DFT results

| Compound | Space group | Method | net magnetic moment μ [Bohr magnetons per atom] |
|---|---|---|---|
| CuNiO2 | C2/m | r²SCAN | 0.0 |